We ran r²SCAN on YHf₂Ga₄ (No. 139) and found that its ε_2^inter(0.5 eV) is 55, its ε_2^inter(0.75 eV) is 43, its ε_2^inter(1 eV) is 23, its ε_2^inter(1.25 eV) is 21, its ε_2^inter(1.5 eV) is 20 and its ε_2^inter(2 eV) is 13. We ran r²SCAN on SrIr4B4 (P42/n) and found that its ε_2^inter(3 eV) is 15 and its ε_2^inter(5 eV) is 8.8.